Computed values

Q: What does r²SCAN+rVV10 give for the band of the Si-O stretch of OH bonded to Ru and Si (one mode per cell) at the reacting site before the step O-Ru(EtCp)* + N2H4 → O-Ru(NHNH2)* + EtCpH (earlier: Ru(EtCp)(dmpd) binds at O-H and loses dmpd as Hdmpd; dmpd = 2,4-dimethylpentadienyl) on hydroxylated (101) face of α-cristobalite SiO2 with 4.9 OH nm⁻² present as single silanols (1.6 nm² surface cell) (remark: not checked against measurements)?
A: The surface-normal component of the infrared intensity per cell is 40 km/mol.